Within PBE, Al$_{6}$TiW (space group P4/mmm) is found to have a density of states at the Fermi level of 0.369 states/eV per atom.